First-principles data

| formula | case | theory | remark | binding energy (positive if bound) relative to a free Cl atom (Fermi level at the VBM of InAs) [eV] | binding energy (positive if bound) relative to a free Cl atom (Fermi level at mid-gap of InAs) [eV] | binding energy (positive if bound) relative to a free Cl atom (Fermi level at the CBM of InAs) [eV] |
|---|---|---|---|---|---|---|
| interfacial In dangling bond backed by two As and one O, with Cl added, in Al₂O₃ on In-terminated InAs(001) | 0.5 Å inside InAs from interface 2, where its bottom cation-terminated (001) surface meets Al₂O₃ | HSE06 hybrid DFT | one site in one model; a nearby site is lower; a lower state of another sort isn't counted; the site was built around H, so may be tight; a lower structure may be missing; includes a wider rearrangement of the stack; not checked against measurements | 1.61 | 1.74 | 1.86 |